First-principles data

According to HISS, interstitial H near the interface of SiO2 on Si(111) (0.1 Å into the amorphous SiO2 from interface 2, bonded to 2 Si at charge +1, bonded to 1 Si at charge -1) (remark: one site in one model; the same calculation in HSE06 missed its lab check) has a transition level above valence band of Si (+1/-1) of 1.14 eV.